DFT results

## sapphire (alumina), Pt interstitial (Pt_i), charge -1, spin 1/2, about C1 symmetry, nucleus: O with 3 Al at 1.81 to 1.94 Å and 1 Pt at 2.23 Å, 2.23 Å from the atom with the most spin
HSE06 results
remark: this charge is never the stable one
¹⁷O hyperfine coupling (Axx + Ayy + Azz)/3: -104 MHz
anisotropic part b of the ¹⁷O hyperfine interaction (A∥ = a_iso + 2b): -24.3 MHz
eQV_zz/h at the ¹⁷O nucleus: 2.20 MHz
EFG asymmetry (Vxx − Vyy)/Vzz: 0.28
Voronoi atomic spin population ρ: 0.141 electrons
s-orbital spin population in the atom's PAW sphere: 0.012 electrons

## o-hafnium oxide [Pca21], H interstitial complexed with a Ti-on-Hf substitution (H_i–Ti_Hf), charge -3, spin 1, about C1 symmetry, nucleus: O with 2 Hf at 1.99 to 2.06 Å and 1 Ti at 2.21 Å, 2.21 Å from the atom with the most spin
PBEsol on HSE06 geometries results
remark: the electron may be partly the host's own
¹⁷O hyperfine coupling (Axx + Ayy + Azz)/3: 1.95 MHz
anisotropic part b of the ¹⁷O hyperfine interaction (A∥ = a_iso + 2b): -0.85 MHz
eQV_zz/h at the ¹⁷O nucleus: 1.26 MHz
Voronoi atomic spin population ρ: 0.038 electrons